Simulation summary

InGaZnO4 (amorphous), Zn atom (bonded to 4 O; 2.64 Å from the defect) at an O vacancy (charge +2; the missing O was bonded to 1 Ga and 2 Zn; nearest metals Zn at 2.6 Å, Zn at 2.8 Å, Zn at 2.9 Å, Ga at 2.9 Å and Ga at 3.5 Å); HSE06 on r2SCAN geometries (remark: such values missed their lab check; a learned potential made the glass); ⁶⁷Zn quadrupolar coupling constant C_Q: 32.0 MHz